[GGA-PBEsol] SrMgCu2 (space group P4/mmm): calculated band-gap energy = 0.00 eV